Calculated properties

beta-cristobalite SiO2 (Fd-3m, No. 227) by DFT (LDA) -> ΔE (vs. P41212 phase) 17.09 meV atom⁻¹